First-principles data

At the transition-state theory on ωB97M-V//r2SCAN+rVV10 level, bis(N,N'-diisopropylacetamidinato)cobalt adsorbed on methylated amorphous SiO2 (a model of SiOCH), with 2.8 Si-CH3 and 1.4 OH per nm² (1.45 nm² cell) (remark: not checked against measurements; one patch of a glass that a learned potential made; the slab may have a lower form) shows a Arrhenius activation energy of molecular desorption (250 °C) of 1.08 eV, a log10 of the rate constant of molecular desorption in s⁻¹ (150 °C) of 7.3, a log10 of the rate constant of molecular desorption in s⁻¹ (250 °C) of 9.8, a log10 of the rate constant of molecular desorption in s⁻¹ (350 °C) of 11.4 and a log10 of the rate constant of molecular desorption in s⁻¹ (450 °C) of 12.6.
According to transition-state theory on r2SCAN+rVV10, bis(1-dimethylamino-2-propoxo)copper adsorbed on a full inhibitor layer of aniline (bound by aniline → C6H6N* + ½ H2; 4.5 per nm²) on bare TiN(100) surface (surface cell area 1.78 nm², p = 10 Pa) (remark: not checked against measurements; its electronic state is in doubt; with estimated vibrations) has a log10 of the equilibrium fractional coverage by the intact molecule, ignoring reactions (250 °C) of -8.9.
According to transition-state theory on HSE06-D3(BJ)//r2SCAN+rVV10, the reaction [C6H6N]* + HfCl4 → Cl* + [C6H6N]HfCl3 at a full inhibitor layer of aniline (bound by aniline + NH2* → C6H6N* + NH3; 3.8 per nm²) on (001)-oriented monoclinic HfO₂ with an aminated surface of 3.8 NH₂ bridges and 3.8 OH bridges per nm² (surface cell area 1.06 nm², p = 10 Pa) (remark: not checked against measurements; no saddle was found; the products lie above the transition state; the slab has a lower form; with estimated vibrations) has a log10 of the reaction probability per collision (250 °C) of -10.0.
At the optB88-vdW//r2SCAN+rVV10 level, the reaction Hf(NMe2)4 → Hf(NMe2)3* + NMe2* (Hf(NMe2)4 = tetrakis(dimethylamido)hafnium) at a full inhibitor layer of octylphosphonic acid (bound by OctPO3H2 → PC8H18O3* + ½ H2; 5.7 per nm²), less one molecule per cell, on bare Ru(0001) (1.57 nm² cell) (remark: not checked against measurements; a surface atom is drawn up, over an unknown barrier; from a constrained structure, not a true saddle; the reference layer relaxed to a lower form) shows a transition-state energy (relative to the separated reactants) of 7.60 eV, an activation barrier (from the adsorbed state) of 8.61 eV and a shift of the transition-state energy by the inhibitor (inhibited less uninhibited surface, each at its best site) of 10.16 eV.
According to transition-state theory on rev-vdW-DF2//r2SCAN+rVV10, the reaction [C6H6N]* + Ru(EtCp)(NC4H4) → EtCp* + [C6H6N]Ru(NC4H4) (Ru(EtCp)(NC4H4) = (ethylcyclopentadienyl)(pyrrolyl)ruthenium) at a full inhibitor layer of aniline (bound by aniline → C6H6N* + ½ H2; 5.4 per nm²) on bare Cu(111) (1.48 nm² cell, gas at 10 Pa) (remark: not checked against measurements; a higher saddle may lie on the way; a surface atom is drawn up, over an unknown barrier; no saddle was found; the products lie above the transition state; with estimated vibrations) has a log10 of the reaction probability per collision (250 °C) of -40.2.
According to transition-state theory on r2SCAN+rVV10, the reaction Mo(cht)(CO)2* + H2 → MoH(cht)(CO)2* + H* (with that H on an atom that held the fragment) on amorphous MoO3 with 4.1 OH per nm² (a model of molybdenum's native oxide), carrying the product of Mo(cht)(CO)3 → Mo(cht)(CO)2* + CO (surface cell area 1.46 nm², p = 10 Pa) (remark: not checked against measurements; a higher saddle may lie on the way; a lower path may exist; a spin crossing wasn't calculated; one patch of a glass that a learned potential made; the adsorbed and transition states count from slightly different forms of the surface; the precursor's own reaction is doubtful; the product can fall back, so it assumes a further step that takes 1 s; the reference surface relaxed to a lower form; the surface rearranged as it relaxed; with estimated vibrations) has a log10 of the net rate per site in s⁻¹, ignoring competing reactions (150 °C) of -16.0, a log10 of the net rate per site in s⁻¹, ignoring competing reactions (250 °C) of -12.2, a log10 of the net rate per site in s⁻¹, ignoring competing reactions (350 °C) of -9.8 and a log10 of the net rate per site in s⁻¹, ignoring competing reactions (450 °C) of -9.4.
At the transition-state theory on r2SCAN+rVV10 level, the reaction [C4H10O3P]H* + MoF6 → [C4H10O3P]MoF5* + HF at a full inhibitor layer of butylphosphonic acid (bound by BuPO3H2 → PC4H10O3* + ½ H2; 5.4 per nm²) on clean tungsten (110) surface (surface cell area 1.48 nm², p = 10 Pa) (remark: not checked against measurements; an unconfirmed saddle; each molecule is taken to wait as the bound ion; its electronic state is in doubt; with estimated vibrations) shows a log10 of the reaction probability per collision (400 °C) of 0.0.